DFT results

crystal, space group, case, method, remark, result
amorphous HfSiO4, -, "one H2O molecule, at one cell's bottleneck, in a ring of 7 Si and 7 O atoms, centred 2.25 Å from the nearest atom of the undisturbed glass, closest contact H to O 2.01 Å", r2SCAN on r2SCAN+rVV10 geometries, "not checked against measurements; a learned potential made the glass; for the intact gas, which may also react with the glass; one of the path's saddles is unconfirmed, so the barrier may be too low; a lower path may be missing", "bottleneck energy of the easiest permeation path through the glass, relative to the permeant in vacuum 0.22 eV; migration energy E_m (deepest site to the peak of the lowest-barrier path across the glass) 1.35 eV"
GaN, P63mc, "Ge on Ga's site at the threading edge (a-type) dislocation, Burgers vector 1/3⟨11-20⟩, line along [0001], glide plane (1-100), core structure: 5/7 ring, one defect per 10.4 Å of line", HSE06 on r2SCAN geometries, not checked against measurements, "most stable charge state at the dislocation core with the Fermi level 51% of the way up the gap 1 e; thermodynamically stable defect charge state in bulk, E_F at 51% of the band gap above the VBM 1 e; +1/-1 charge-state transition energy at the dislocation core, referenced to the bulk valence band edge 2.13 eV"
the gas-phase dissociative electron attachment e⁻ + InMe(OH) → InMe + OH⁻, -, -, B2GP-PLYP-D3(BJ)//ωB97X-D3(BJ), not checked against measurements, thermodynamic threshold (T = 0 K) 0.68 eV
bare Cu(111), -, "reaction Ru(EtCp)2 → C14H17Ru* + H* (by C-H scission; Ru(EtCp)2 = bis(ethylcyclopentadienyl)ruthenium) at a full inhibitor layer of methanethiol (bound by MeSH → CH3S* + ½ H2; 6.1 per nm²), less one molecule per cell,, 1.48 nm² cell, gas at 10 Pa", transition-state theory on r2SCAN+rVV10, "not checked against measurements; an unconfirmed saddle; assumes that the H is carried off; the inhibitors move aside, over an unknown barrier; with estimated vibrations", "log10 of the net turnover frequency in s⁻¹ at 150 °C, neglecting competing reactions -9.2; log10 of the net turnover frequency in s⁻¹ at 250 °C, neglecting competing reactions -7.5; log10 of the net turnover frequency in s⁻¹ at 350 °C, neglecting competing reactions -6.4"